First-principles data

At the PET-MAD-S 1.6 (machine-learned potential) level, MgBaF₂ in R3̄m, #166 shows a G_VRH of 17.33 GPa, a polycrystalline Young's modulus (Hill) of 46.51 GPa, an elastic stiffness coefficient c11 of 68.98 GPa, an elastic stiffness coefficient c12 of 40.23 GPa, an elastic stiffness coefficient c13 of 37.46 GPa and an elastic stiffness coefficient c33 of 72.88 GPa.

According to SevenNet-l3i5 (machine-learned potential), Ta₂TiW₂C₅ in R3m, #160 has a G_VRH of 114.8 GPa, a polycrystalline Young's modulus (Hill) of 305.3 GPa, an elastic stiffness coefficient c11 of 458.7 GPa, an elastic stiffness coefficient c12 of 214.3 GPa, an elastic stiffness coefficient c13 of 241.2 GPa and an elastic stiffness coefficient c33 of 392.7 GPa.

According to MACE-MPA-0 (machine-learned potential), Al₃Sc₆Cd₂Mg in C2/m, #12 (lattice parameters set to MgCd₂Sc₆In₃ values) has a G_VRH of 32.63 GPa, a polycrystalline Young's modulus (Hill) of 80.36 GPa, a Voigt-Reuss-Hill Poisson ratio ν_VRH of 0.231, a longitudinal sound speed in the polycrystalline material of 5.039 km s⁻¹, a transverse acoustic velocity vT in polycrystalline form of 2.979 km s⁻¹ and a ΘD (elastic) of 347.6 K.

At the r²SCAN level, Rb2SCl4 in I4/mmm shows a G_VRH of 7.32 GPa, a polycrystalline Young's modulus (Hill) of 18.43 GPa, an elastic stiffness coefficient c11 of 21.37 GPa, an elastic stiffness coefficient c12 of 6.98 GPa and an elastic stiffness coefficient c13 of 8.82 GPa.

According to MACE-MPA-0 (machine-learned potential), Pb₂LiNaCl₆ in R3, #146 (lattice parameters set to NaLiSn₂Cl₆ values) has a G_VRH of 7.06 GPa, a polycrystalline Young's modulus (Hill) of 18.42 GPa, an elastic stiffness coefficient c11 of 25.38 GPa, an elastic stiffness coefficient c12 of 13.43 GPa, an elastic stiffness coefficient c13 of 10.27 GPa and an elastic stiffness coefficient c33 of 23.13 GPa.

At the LDA level, Sb₂SSe₂ in P3̄m1, #164 shows a G_VRH of 21.45 GPa, a polycrystalline Young's modulus (Hill) of 55.99 GPa, an elastic stiffness coefficient c11 of 94.05 GPa, an elastic stiffness coefficient c12 of 34.59 GPa, an elastic stiffness coefficient c13 of 30.22 GPa and an elastic stiffness coefficient c33 of 62.14 GPa.

According to PET-OMAD-S (machine-learned potential), Ta₂TiGe₂ in P4/mbm, #127 has a G_VRH of 96.07 GPa, a polycrystalline Young's modulus (Hill) of 242.9 GPa, an elastic stiffness coefficient c11 of 282.4 GPa, an elastic stiffness coefficient c12 of 108.0 GPa, an elastic stiffness coefficient c13 of 122.1 GPa and an elastic stiffness coefficient c33 of 277.4 GPa.

According to Stillinger-Weber (force field), Hg4Te2SSe in Cm has a G_VRH of 15.33 GPa, a polycrystalline Young's modulus (Hill) of 41.61 GPa, a Voigt-Reuss-Hill Poisson ratio ν_VRH of 0.357, a longitudinal sound speed in the polycrystalline material of 2.916 km s⁻¹, a transverse acoustic velocity vT in polycrystalline form of 1.375 km s⁻¹ and a ΘD (elastic) of 148.4 K.

At the WC level, GeN in Pnnm, #58 shows a G_VRH of 51.46 GPa, a polycrystalline Young's modulus (Hill) of 123.7 GPa, a Voigt-Reuss-Hill Poisson ratio ν_VRH of 0.202, a longitudinal sound speed in the polycrystalline material of 5.282 km s⁻¹ and a transverse acoustic velocity vT in polycrystalline form of 3.229 km s⁻¹.

According to r²SCAN, Sr₂Ra₂SiGe in P4̄m2, #115 (lattice parameters set to Ba₂Sr₂SiGe values) has a G_VRH of 11.90 GPa, a polycrystalline Young's modulus (Hill) of 31.34 GPa, an elastic stiffness coefficient c11 of 43.77 GPa, an elastic stiffness coefficient c12 of 28.36 GPa and an elastic stiffness coefficient c13 of 13.26 GPa.

According to vdW-DF2, Hg₂SiTe₄ in I4̄2m, #121 has a G_VRH of 10.40 GPa, a polycrystalline Young's modulus (Hill) of 27.93 GPa, an elastic stiffness coefficient c11 of 43.29 GPa, an elastic stiffness coefficient c12 of 15.17 GPa and an elastic stiffness coefficient c13 of 28.15 GPa.

According to SevenNet-l3i5+D3(BJ) (machine-learned potential), ordered Sn₀.₅Ge₀.₅O₂ in I4̄m2, #119 has a G_VRH of 57.57 GPa, a polycrystalline Young's modulus (Hill) of 153.6 GPa, an elastic stiffness coefficient c11 of 276.9 GPa, an elastic stiffness coefficient c12 of 78.01 GPa, an elastic stiffness coefficient c13 of 117.4 GPa and an elastic stiffness coefficient c33 of 210.2 GPa.